Computed values

Task: estimate the DFT (r2SCAN) result for an additional F atom in a-Hf41Si11N48 (single model, ground-state site, neighbours Hf (2.08 Å), Hf (2.17 Å), N (2.58 Å), ZPE not included) (remark: not checked against measurements; a learned potential made the glass).
Answer: solution energy at the most stable site (per atom, from F2 gas) -4.97 eV

Q: What does DFT (r2SCAN) give for an additional H atom in a-TaC (single-cell value, strongest binding site, Ta neighbor distances 2.04/2.08/2.22/2.48 Å, w/o ZPE) (remark: not checked against measurements; the glass itself settled at a site, which makes this unsure; a learned potential made the glass)?
A: The solution energy at the most stable site (per atom, from H2 gas) is -0.54 eV.

Task: estimate the PBEsol on rescaled r2SCAN geometries result for an extra O atom in amorphous Cu50Zr50 (in one cell, at the most stable site, with nearby atoms Zr 2.19, Zr 2.23, Zr 2.27, Zr 2.30, Zr 2.41, Zr 2.46 Å away, without zero-point energy) (remark: not checked against measurements; a learned potential made the glass).
Answer: solution energy at the most stable site (per atom, from triplet O2 gas) -5.70 eV

Q: What does RPBE on rescaled r2SCAN geometries give for an additional H atom in a-W64B20N16 (1 cell, minimum-energy site, neighbor distances d(W) = 1.83, 1.85, 1.89 Å, excl. ZPE) (remark: not checked against measurements; a learned potential made the glass)?
A: The solution energy at the most stable site (per atom, from H2 gas) is 0.07 eV.

Q: What does DFT (r2SCAN) give for an additional N atom in a-W64B20N16 (single supercell, most stable site, W neighbour distances 2.04, 2.08, 2.08, 2.26, 2.32 Å, ZPE-uncorrected) (remark: not checked against measurements; a site's energy may be too low, if the glass itself settled; a most stable site has a host atom moved to another place, and a lower one may have been missed; a learned potential made the glass)?
A: The solution energy at the most stable site (per atom, from N2 gas) is -1.48 eV.

Task: estimate the PBEsol on rescaled r2SCAN geometries result for an additional S atom in a-Ta2N (averaged over supercells, no ZPE correction) (remark: not checked against measurements; a most stable site has a host atom moved to another place, and a lower one may have been missed; a learned potential made the glass).
Answer: solution energy at the most stable site (per atom, from triplet S2 gas) -3.07 eV

Q: What does RPBE on rescaled r2SCAN geometries give for an additional He atom in a-W2N (averaged over supercells, no ZPE correction) (remark: not checked against measurements; a cell of the glass isn't fully settled; a learned potential made the glass)?
A: The solution energy at the most stable site (per atom, from He gas) is 1.18 eV.

Q: What does PBEsol on rescaled r2SCAN geometries give for an additional S atom in a-Ru50Ta50 (in one cell, at the most stable site, with nearby atoms Ru 2.33, Ru 2.39, Ta 2.44, Ta 2.46, Ta 2.48, Ru 2.50, Ta 2.76, Ru 2.82 Å away, without zero-point energy) (remark: not checked against measurements; a learned potential made the glass)?
A: The solution energy at the most stable site (per atom, from triplet S2 gas) is -2.36 eV.

Q: What does RPBE on rescaled r2SCAN geometries give for an additional Cl atom in a-Ru37Ta37N26 (in one cell, at the most stable site, with nearby atoms Ru 2.43, Ta 2.49, Ta 2.52, Ta 2.86, Ta 3.05, Ta 3.11 Å away, without zero-point energy) (remark: not checked against measurements; a site's energy may be too low, if the glass itself settled; a most stable site has a host atom moved to another place, and a lower one may have been missed; a learned potential made the glass)?
A: The solution energy at the most stable site (per atom, from Cl2 gas) is 0.55 eV.

Q: What does DFT (r2SCAN) give for an extra Cl atom in amorphous TiN (in one cell, at the most stable site, with nearby atoms Ti 2.34, Ti 2.59, Ti 2.66, Ti 2.74, Ti 2.75 Å away, without zero-point energy) (remark: not checked against measurements; the glass itself settled at a site, which makes this unsure; a site's energy may be too low, if the glass itself settled; a most stable site has a host atom moved to another place, and a lower one may have been missed; a learned potential made the glass)?
A: The solution energy at the most stable site (per atom, from Cl2 gas) is -2.19 eV.

Q: What does RPBE on rescaled r2SCAN geometries give for an additional O atom in a-Ni50Zr50 (one cell, ground-state site, nearest neighbors Zr at 2.25, 2.32, 2.33, 2.33, 2.33 and 2.35 Å, without ZPE correction) (remark: not checked against measurements; a site's energy may be too low, if the glass itself settled; a most stable site has a host atom moved to another place, and a lower one may have been missed; a learned potential made the glass)?
A: The solution energy at the most stable site (per atom, from triplet O2 gas) is -4.63 eV.

Task: estimate the DFT (r2SCAN) result for an additional H atom in a-Ta50C25N25 (single model, ground-state site, neighbours Ta (1.95 Å), Ta (1.96 Å), C (2.51 Å), ZPE not included) (remark: not checked against measurements; a learned potential made the glass).
Answer: solution energy at the most stable site (per atom, from H2 gas) -0.33 eV

Task: estimate the RPBE on rescaled r2SCAN geometries result for an additional S atom in a-MoN (averaged over supercells, no ZPE correction) (remark: not checked against measurements; a most stable site has a host atom moved to another place, and a lower one may have been missed; a cell of the glass isn't fully settled; a learned potential made the glass).
Answer: solution energy at the most stable site (per atom, from triplet S2 gas) -0.69 eV

Q: What does PBEsol on rescaled r2SCAN geometries give for an additional Br atom in a-Ti37Al27C36 (in one cell, at the most stable site, with nearby atoms Al 2.47, Al 2.76, Ti 2.77, Ti 2.77, Ti 2.87 Å away, without zero-point energy) (remark: not checked against measurements; a site's energy may be too low, if the glass itself settled; a most stable site has a host atom moved to another place, and a lower one may have been missed; a learned potential made the glass)?
A: The solution energy at the most stable site (per atom, from Br2 gas) is 0.11 eV.

Q: What does DFT (r2SCAN) give for an additional He atom in a-WSi2 (averaged over supercells, no ZPE correction) (remark: not checked against measurements; a most stable site has a host atom moved to another place, and a lower one may have been missed; a learned potential made the glass)?
A: The solution energy at the most stable site (per atom, from He gas) is 1.19 eV.

Q: What does RPBE on rescaled r2SCAN geometries give for an additional F atom in a-Ta50Si20N30 (single-cell value, strongest binding site, Ta neighbor distances 2.15/2.27/2.28/2.45 Å, w/o ZPE) (remark: not checked against measurements; a most stable site has a host atom moved to another place, and a lower one may have been missed; a learned potential made the glass)?
A: The solution energy at the most stable site (per atom, from F2 gas) is -2.52 eV.

Q: What does DFT (r2SCAN) give for an additional H atom in a-Ru70Ta30 (in one cell, at the most stable site, with nearby atoms Ru 1.79, Ru 1.88, Ta 2.11, Ta 2.24 Å away, without zero-point energy) (remark: this method missed its lab check on diffusion barriers; a learned potential made the glass)?
A: The solution energy at the most stable site (per atom, from H2 gas) is -0.11 eV.

Task: estimate the PBEsol on rescaled r2SCAN geometries result for an additional B atom in a-Al60Ti40 (in one cell, at the most stable site, with nearby atoms Al 2.19, Al 2.23, Ti 2.31, Ti 2.32, Al 2.37, Ti 2.38, Ti 2.60 Å away, without zero-point energy) (remark: not checked against measurements; a learned potential made the glass).
Answer: solution energy at the most stable site (per atom, from α-rhombohedral B) -0.92 eV